Simulation summary

LAK predicts that AgY2 (P-62m) (at 1 GPa) has a density of states N(E) averaged over approximately E_F ± 0.2 eV of 0.624 states/eV per atom.

PBEsol predicts that Zn4Cd2SeTe5 (P3m1) (remark: without LO-TO splitting) has a highest phonon wavenumber at q = 0 (without LO–TO splitting) of 219 cm-1.

MS0 predicts that ordered Ta0.5Nb0.5C (P-6m2) has a volume per atom of 11.1 Å³/atom.

r2SCAN+D3(BJ) predicts that Sc2H2FBr3 (P3m1) has a conduction-band effective mass of 3.23 m₀.

r2SCAN+D3(BJ)-ATM predicts that C10H8As3O6V (C2) has a volume per atom of 13.1 Å³/atom.

r2SCAN0 predicts that Ga3In3NP4As (P1) (ε_biax = +1.5% in the (010) plane, all other strains zero) has a calculated energy gap of 1.70 eV.

MACE-MPA-0 (machine-learned potential) predicts that Mn2BaPSb (I4mm) has a frequency of the lowest Γ-point optical mode (negative values denote imaginary frequencies) of 92.13 cm-1.

LDA predicts that C12H12S4 (P21/c) (at 1 GPa) has a calculated energy gap of 1.23 eV.

AM05 gives FeCr2 (Fmmm) a magnetization M of 0.59 μB per atom.

PBEsol gives hexagonal ZrO (P-62m) (biaxial ε_∥ = +0.5%, (0001) plane) a calculated energy gap of 0.00 eV.

OFR2 gives Zr4Au (C2/m) a density of states N(E) averaged over approximately E_F ± 0.2 eV of 1.110 states/eV per atom.

r2SCAN+D3(BJ) gives SiCl3 (R-3) (biaxial ε_∥ = -2.4%, (0001) plane) a strain energy E_s of 3.491 meV/atom and a mean in-plane stress (negative in compression) of -0.686 GPa.

Stillinger-Weber (force field) gives Hg5ZnS2Te4 (P3m1) an incompressibility of 50 GPa.

LDA gives Ni3O (P6322) (remark: doubtful) a volume per atom of 9.6 Å³/atom.

PBEsol+SOC predicts that Pt7Fe2 (Fmmm) has a magnetization M of 0.88 μB per atom.

RPA@PBEsol predicts that Fe2CoMo (P4/mmm) (remark: doubtful: it includes the strain energy of another functional's geometry) has an E_form of 0.13 eV per atom.

r2SCAN+rVV10 gives L12 FeNi3 a magnetization M of 1.32 μB per atom. As measured, it has a saturation moment per atom of 1.22 μB (single crystal, 300 K, atomically ordered, volume magnetization).

optB86b-vdW gives BiTh (P63/mmc) an incompressibility of 70 GPa.

PBEsol predicts that Cu2CoLa6Ba3 (P-31m) has an E_form of 0.07 eV per atom.

PBEsol+SOC gives In2Au3PdCa2 (P3m1) a density of states N(E) averaged over approximately E_F ± 0.2 eV of 0.477 states/eV per atom.

MS-B86bl gives NbMoVS6 (Cm) (remark: doubtful: it includes the strain energy of another functional's geometry) an E_form of -0.82 eV per atom.

PBEsol predicts that V4C3O (R-3m) has a volume per atom of 8.9 Å³/atom.

PBEsol gives Sn3Cu6AgNi2 (Imm2) (at 10 GPa) a volume per atom of 13.1 Å³/atom.

PBEsol gives CsRbHg2SbP (P-3m1) an incompressibility of 26 GPa.